Calculated properties

Ir self-interstitial diffusion along the Σ3 (111)[1-10] symmetric tilt GB in CsCl-type IrAl was studied in RPBE (remark: not checked against measurements), where its segregation energy from the same defect in bulk IrAl (negative if bound) equals -7.82 eV.